| Compound | Space group | Functional | Calculated band gap [eV] |
|---|---|---|---|
| tetragonal CuNb₂Sb₃ | P4̄m2, #115 | PBEsol | 0.00 |